Computed values

Calculations on Sc replacing Ru at the peak of the γ-surface path for a 1/3[11̄00] displacement on (0001) in Ru in P6₃/mmc with PBEsol on r2SCAN geometries (remark: not checked against measurements; the reference site may not be converged) yield a segregation energy (on the site nearest the fault plane, negative if bound) of -0.714 eV. With transition-state theory on ωB97M-V//r2SCAN+rVV10, we obtain for the reaction O-SiH2(NEt2)* → O-SiH3* + EtN=CHMe (β-hydride elimination; following O-H* + SiH2(NEt2)2 → O-SiH2(NEt2)* + HNEt2; the grafted Si is bonded to one O of the surface) on OH-covered a-SiO₂ with 4.1 OH nm⁻² (1.45 nm² cell) (remark: not checked against measurements; one patch of a glass that a learned potential made) a log10 of the rate constant of crossing the barrier in s⁻¹ (100 °C) of -25.3, a log10 of the rate constant of crossing the barrier in s⁻¹ (200 °C) of -17.2, a log10 of the rate constant of crossing the barrier in s⁻¹ (300 °C) of -12.0 and a log10 of the rate constant of crossing the barrier in s⁻¹ (400 °C) of -8.3. Calculations on aqueous-phase silicon–nitrogen bond scission by two HF in silicon nitride modeled as the SiF₃-N(SiH₃)₂ cluster (3 further explicit waters, etchant at 1 mol/L, its parts already together, associative path) with PBE0-D3(BJ)/SMD//B3LYP-D4 (remark: this method missed its lab check; ωB97M-V's Si-N barriers are far below those from measured etch rates) yield a Gibbs energy barrier at 25 °C (largest rise from the reactants or any minimum reached first) of 44.0 kJ/mol and a log10 of the Eyring rate per bond in s⁻¹ (25 °C, 1 mol/L of preassociated etchant) of 5.1. With PBE0-D3(BJ)//ωB97X-D3(BJ), we obtain for the ZrF₄⁻ + AsH₃⁺ ion-pair channel of gas-phase ZrF₄(AsH₃) under electron impact (remark: not checked against measurements) a thermochemical threshold energy at 0 K of 9.43 eV. With HSE06-D3(BJ)//r2SCAN+rVV10, we obtain for the reaction InCl3* + CO(g) → InCl3(CO)* at a top In atom (originally bonded to 5 O) on clean bixbyite In₂O₃(111) (1.78 nm² cell) (remark: not checked against measurements; a state may be metastable; the last uptake includes an O atom's return to its site) a reaction energy of the ligand's uptake of 0.21 eV. With scalar-relativistic MP2, we obtain for an isolated neutral He–Mg atom pair (lowest electronic state found, head-on collision, by centre-of-mass energy) (remark: not checked against measurements) a distance of closest approach (at 1000 eV) of 0.1528 Å and a distance of closest approach (at 3000 eV) of 0.0742 Å. Calculations on a self-supporting film (orientation (100), thickness 2.99 nm) of Nb in Im3̄m (18 atomic layers) with PBEsol on rescaled r2SCAN geometries (remark: this method missed its lab check on elements' work functions) yield a work function of 3.64 eV. Calculations on the reaction O-H* + HfCpCl3 → O-HfCl3* + CpH (HfCpCl3 = trichloro(cyclopentadienyl)hafnium) on hydroxylated monoclinic ZrO2(-111), with 4.5 bridging OH per nm² (1.33 nm² cell) with HSE06-D3(BJ)//r2SCAN+rVV10 (remark: not checked against measurements) yield a reaction energy (from the separated reactants to the adsorbed products) of -2.59 eV, a reaction energy (from the separated reactants to the separated products) of -2.12 eV and a desorption energy of the gaseous product of 0.47 eV.